| formula | space group | case | method | remark | result |
|---|---|---|---|---|---|
| CH2 adsorbed on the Co/Si-terminated CoSi(100) surface | - | - | rev-vdW-DF2 | - | net atoms-in-molecules (AIM) charge of the adsorbate -0.88 e; adsorption-induced work function shift Δφ for a surface area of 1.17 nm² per adsorbate 0.00 eV; wavenumber of the stiffest harmonic adsorbate mode 3044 cm-1 |
| cleavage of the Si–O bond by aqueous H2PO4⁻ in the Si(OH)2F-OSi(OH)3 cluster model of SiO2 | - | extra explicit waters: 3, etchant: 1 M, mechanism: associative | ωB97M-V/C-PCM//B3LYP-D4 | this method missed its lab check | Gibbs free energy barrier at 25 °C (largest rise from the reactants or any preceding minimum) 56.5 kJ/mol; common logarithm of the transition-state theory (TST) rate per bond per second in 1 molar etchant at 25 °C 2.9 |
| N2OSi2 | Cmc2_1 | F_O–H_i center, charge -1, spin 1/2, about Cs symmetry, nucleus: N with 3 Si at 1.71 to 1.79 Å, 1.79 Å from the atom with the most spin, mean of 2 alike | HSE06 | this charge is never the stable one | ¹⁴N principal hyperfine coupling constant (smallest in magnitude) 18.4 MHz; intermediate-magnitude principal value of the ¹⁴N hyperfine tensor 18.5 MHz; largest-magnitude principal component of the nitrogen-14 hyperfine interaction 23.5 MHz; core-polarization correction to the ¹⁴N Fermi-contact hyperfine coupling -1.15 MHz |
| reaction of adsorbed cyclo[C(CHCH3)CHCHCHCH] with adsorbed O to adsorbed cyclo[C(CHCH2)CHCHCHCH] and OH on Ru(10-11) | - | - | rev-vdW-DF2 | not checked against measurements | reaction energy for separately adsorbed reactants and products 0.16 eV |
| Ti(N(CH3)2)2Cl2 adsorbed on Al-terminated γ-TiAl(110) | - | - | rev-vdW-DF2 | - | Ti–Cl bond distance in the adsorbate 2.39 Å |
| vacancy-compensated Gd-doped HfO2 (monoclinic, P21/c) with 12.5% Gd on cation sites and 3.12% vacancies on O sites | - | -2% biaxial strain relative to the polar phase's (001) plane, lowest-energy orientation for this phase, one Hf28Gd4O62 SQS cell | LDA | not checked against measurements; 4f levels left out | computed Eg (counting any defect levels) 3.72 eV |
| coincidence interface of Ru(0001) with Ti(0001) | - | coincidence lattice with 16:13 surface cells, θ = 13.9°, ε(Ti) = 2.2%, 2.2% | r2SCAN | this method missed its lab check; an idealized interface | work of adhesion, Wad 5.01 J/m^2 |
| amorphous In2O3 | - | O atom (bonded to 4 In; 3.03 Å from the defect) at interstitial H (charge -1; as H on metal; nearest metals In at 1.8 Å, In at 2.3 Å, In at 2.5 Å, In at 2.5 Å and In at 3.2 Å) | r2SCAN | not checked against measurements; a learned potential made the glass; usually not the lowest form at this charge; without the cell's charged background, about 0.2 eV higher per unit of positive charge; with the core hole its sign may differ | O 1s binding energy shift in the initial-state approximation, relative to the O mean in the pristine film 0.13 eV; initial-state oxygen 1s core-electron binding energy minus that of the same atom without the defect -0.07 eV |